Relaxed structures from a DFT study of the reaction SiCl4* → SiCl3* + Cl* on Si-terminated CoSi2(111) precovered with 6.3 CH2CHCH2 per nm²

They can include metastable forms and reference structures, such as a clean host or a free molecule. Learned potentials proposed many of the starting structures, and made any amorphous part.

A slab (C21Co36H35Si72), relaxed in rev-vdW-DF2 with the first 54 atoms held:
164
Lattice="11.3475 0 0 -5.6737 9.8272 0 0 0 32.5" pbc="T T F"
Si 0 2.184 6
Si 3.783 2.184 6
Si 7.565 2.184 6
Si -1.891 5.46 6
Si 1.891 5.46 6
Si 5.674 5.46 6
Si -3.782 8.735 6
Si 0 8.735 6
Si 3.783 8.735 6
Co 1.891 1.092 6.772
Co 5.674 1.092 6.772
Co 9.456 1.092 6.772
Co 0 4.368 6.772
Co 3.783 4.368 6.772
Co 7.565 4.368 6.772
Co -1.891 7.643 6.772
Co 1.891 7.643 6.772
Co 5.674 7.643 6.772
Si 0 0 7.544
Si 3.783 0 7.544
Si 7.565 0 7.544
Si -1.891 3.276 7.544
Si 1.891 3.276 7.544
Si 5.674 3.276 7.544
Si -3.783 6.552 7.544
Si 0 6.552 7.544
Si 3.783 6.552 7.544
Si 1.891 1.092 9.088
Si 5.674 1.092 9.088
Si 9.456 1.092 9.088
Si 0 4.368 9.088
Si 3.783 4.368 9.088
Si 7.565 4.368 9.088
Si -1.891 7.643 9.088
Si 1.891 7.643 9.088
Si 5.674 7.643 9.088
Co 0 0 9.861
Co 3.783 0 9.861
Co 7.565 0 9.861
Co -1.891 3.276 9.861
Co 1.891 3.276 9.861
Co 5.674 3.276 9.861
Co -3.783 6.552 9.861
Co 0 6.552 9.861
Co 3.783 6.552 9.861
Si 0 2.184 10.633
Si 3.783 2.184 10.633
Si 7.565 2.184 10.633
Si -1.891 5.46 10.633
Si 1.891 5.46 10.633
Si 5.674 5.46 10.633
Si -3.782 8.735 10.633
Si 0 8.735 10.633
Si 3.783 8.735 10.633
Si -1.878 3.262 12.144
Si 5.655 3.256 12.133
Si 7.574 6.512 12.149
Si 3.809 6.558 12.133
Si -1.922 9.803 12.133
Si 1.869 9.795 12.131
Si 11.328 0.028 12.153
Si 1.871 3.263 12.151
Si -0.009 6.51 12.151
Co 1.916 5.459 12.915
Co 3.744 2.147 13.002
Co 7.533 2.142 12.997
Co 5.667 5.428 13.027
Co -3.842 8.709 12.993
Co -0.058 8.687 12.989
Co 3.745 8.736 13.019
Co -1.842 5.385 13.126
Co -0.01 2.26 13.155
Si 5.652 1.061 13.514
Si 7.557 4.34 13.533
Si 3.758 4.361 13.525
Si -1.942 7.609 13.52
Si 1.875 7.612 13.532
Si 5.635 7.631 13.549
Si 1.863 1.076 13.559
Si 9.456 1.085 13.552
Si 0.154 4.459 13.775
Si 4.493 2.55 15.222
Si 8.188 2.514 15.233
Si 0.635 9.101 15.204
Si 2.39 5.748 15.303
Si 6.322 5.837 15.3
Si -3.169 9.105 15.262
Si 4.387 9.106 15.326
Si 0.708 2.631 15.426
Si -1.185 5.828 15.4
Co 6.35 1.433 15.637
Co 2.595 1.492 15.635
Co 10.161 1.504 15.649
Co 4.438 4.749 15.617
Co 8.245 4.73 15.632
Co -1.242 8.013 15.58
Co 6.305 8.033 15.639
Co 2.502 7.992 15.651
Si 4.431 0.331 16.512
Si -1.372 3.589 16.482
Co 0.615 4.775 16.471
Si 2.748 3.601 16.641
Si 6.345 3.653 16.594
Si -3.136 6.921 16.585
Si 4.412 6.902 16.613
Si 0.677 0.4 16.652
Si 8.204 0.365 16.666
Si 0.605 7.138 16.734
H 9.802 0.109 18.385
H 0.324 2.894 18.391
C 1.006 3.746 18.379
H 6.844 6.288 18.39
H 2.996 6.361 18.423
C 8.85 0.644 18.513
H 9.118 1.713 18.472
H 7.486 2.842 18.529
C 2.46 3.457 18.503
C 6.591 3.489 18.493
C -3.506 6.758 18.474
C 3.924 6.957 18.493
H -2.114 8.823 18.494
C -1.411 9.656 18.481
C 0.797 0.061 18.574
C 0.522 5.038 18.577
H 4.842 2.199 18.692
C 0.377 7.952 18.665
H 3.619 7.993 18.686
H 5.86 8.97 18.664
H -3.838 9.553 18.673
H -0.518 5.2 18.842
C -0.068 9.293 18.755
H 2.659 2.455 18.894
H -3.713 7.736 18.922
H 6.314 0.271 18.958
H 3.881 0.721 18.985
H 6.887 4.438 18.955
H 1.223 5.742 19.026
H -0.385 7.248 19.019
H 2.996 4.203 19.105
H -2.417 4.944 19.067
H 1.363 7.769 19.103
C 5.487 2.863 19.266
C -2.661 5.963 19.393
H 5.001 5.373 19.565
C 4.75 6.436 19.611
C 0.497 0.955 19.731
H -0.492 1.417 19.783
C 8.319 0.327 19.865
H 2.482 9.101 20.114
C 5.231 3.054 20.563
C -2.218 6.386 20.585
H 8.288 2.297 20.669
C 5.15 7.144 20.675
H 2.326 0.696 20.792
C 1.335 1.159 20.755
C 8.124 1.229 20.836
H 4.914 8.206 20.791
H -2.454 7.387 20.958
H 4.393 2.557 21.059
H 5.845 3.716 21.18
H -1.602 5.75 21.225
H 5.745 6.684 21.467
H 1.056 1.792 21.599
H 7.783 0.931 21.828
